Computed values

When the gas-phase protolysis Cu(P(CH3)3)Cp + HCOOH → Cu(P(CH3)3)(HCOO) + CpH is calculated with ωB97X-D3(BJ), the reaction entropy ΔSr (298 K, 1 bar) is 21.2 J/(mol K) and the zero-point vibrational energy contribution to the heat of reaction is -1.6 kJ/mol.

When gas-phase silyl group transfer between Nb(CH3O)5 and SiH4 producing Nb(CH3O)4(SiH3) and CH3OH is calculated with ωB97X-D3(BJ), the reaction entropy ΔSr (298 K, 1 bar) is 26.7 J/(mol K).

We ran ωB97X-D3(BJ) on the gas-phase protolysis NiCp2 + CH3CH2OH → Ni(CH3CH2O)Cp + CpH and found that its reaction entropy ΔSr (298 K, 1 bar) is 34.8 J/(mol K) and its zero-point vibrational energy contribution to the heat of reaction is -1.2 kJ/mol.

When the gas-phase protolysis PtH2F4 + H2 → PtH3F3 + HF is calculated with ωB97X-D3(BJ) (remark: a species has a lower, rearranged form), the reaction entropy ΔSr (298 K, 1 bar) is 35.4 J/(mol K) and the zero-point vibrational energy contribution to the heat of reaction is 8.3 kJ/mol.